Calculated properties

Calculations on a single oxygen vacancy near the interface between (100)-oriented orthorhombic HfO2 and the amorphous SiO2 beneath it (distance to interface 1 = 0.6 Å, in a-SiO2, nearest neighbors 1 × Hf, 1 × Si) with HSE06 (remark: one site in one model; this method missed its lab check) yield a Fermi contact coupling of 177Hf at the atom carrying the most spin, charge state -1 of 316.5 MHz.